{"formula": "rutile TiO2", "case": "P replacing O (PO), under the most favourable growth conditions for the dopant, Δμ_P = -0.02 eV and Δμ_O = -3.67 eV relative to the elemental phases", "xc": "r2SCAN with HSE06 band edges", "remark": "an unsure finite-size correction; not checked against measurements", "formation energy with Fermi level at valence band top (charge +7) [eV]": -17.95, "formation energy with Fermi level in mid gap [eV]": -6.13}
{"formula": "Ga1 In1 O4 Zn1", "sg": "#160", "case": "Co replacing Ga (CoGa), under the most favourable growth conditions for the dopant, Δμ_Co = -2 eV and Δμ_Ga = -3.76 eV relative to the elemental phases", "xc": "r2SCAN with HSE06 band edges", "remark": "not converged with the cell's size; not checked against measurements", "formation energy with Fermi level at valence band top (charge +2) [eV]": -0.78}
{"formula": "diamond cubic Si", "case": "interstitial Cl atom (Cl_i), growth conditions chosen to minimise the dopant's formation energy, Cl chemical potential -1.8 eV referenced to the element", "xc": "r2SCAN with HSE06 band edges", "remark": "a lower state may be missing; not checked against measurements", "formation energy with Fermi level at valence band top (charge +1) [eV]": 3.31, "formation energy with Fermi level in mid gap [eV]": 3.89}
{"formula": "C", "sg": "#227", "case": "interstitial Mo atom (Mo_i), growth conditions chosen to minimise the dopant's formation energy, Mo chemical potential -0.43 eV referenced to the element", "xc": "r2SCAN with HSE06 band edges", "remark": "a lower state may be missing; not converged with the cell's size; not checked against measurements", "formation energy with Fermi level at valence band top (charge +1) [eV]": 18.88, "formation energy with Fermi level at valence band top (charge 0) [eV]": 19.82, "formation energy with Fermi level at valence band top (charge -1) [eV]": 24.79, "formation energy with Fermi level in mid gap [eV]": 19.82}